Calculated properties

Within r2SCAN+rVV10, SnLiK₂Cl₅ [Cmc2₁, no. 36] is found to have a formation energy per atom of -1.83 eV/atom.
Bi₂MnCa [P4/nmm, no. 129] was studied in r2SCAN+rVV10, where its formation energy per atom equals -0.52 eV/atom.
Within r2SCAN, CuZr₂Sb₃ [P4̄m2, no. 115] is found to have a formation energy per atom of -0.53 eV/atom.
CrTiO4 [C2/m] was studied in r2SCAN+U, where its formation energy per atom equals -2.60 eV/atom.
Within r2SCAN, BeCo₃U₂Si₄ [P4̄m2, no. 115] is found to have a formation energy per atom of -0.49 eV/atom.
Within r2SCAN+U, NpCsBr₄ [Cmcm, no. 63] is found to have a formation energy per atom of -1.98 eV/atom.
Within r2SCAN, Lu₃As₂Se [P3̄m1, no. 164] is found to have a formation energy per atom of -1.79 eV/atom.
SnGaPdSr [R3m, no. 160] was studied in r2SCAN, where its formation energy per atom equals -0.68 eV/atom.
Within r2SCAN+rVV10, AuRb₆Br₃Cl₂ [C2/m, no. 12] is found to have a formation energy per atom of -1.77 eV/atom.
InZn₂Sb₂ [I4/mmm, no. 139] was studied in r2SCAN+rVV10, where its formation energy per atom equals 0.04 eV/atom.
Within r2SCAN, CoPt2Cu [P4/mmm] is found to have a formation energy per atom of -0.17 eV/atom.
Within r2SCAN, Re₄Si₇ [Cm, no. 8] is found to have a formation energy per atom of -0.35 eV/atom.
Ga₈PtZr₂ [P4/mmm, no. 123] was studied in r2SCAN, where its formation energy per atom equals -0.49 eV/atom.
AgY₆S₄ [Cmcm, no. 63] was studied in r2SCAN, where its formation energy per atom equals -1.74 eV/atom.
Within r2SCAN, AuPdBa₄ [P4/mmm, no. 123] is found to have a formation energy per atom of -0.48 eV/atom.
Within r2SCAN, NiAgSe₂ [R3̄m, no. 166] is found to have a formation energy per atom of -0.22 eV/atom.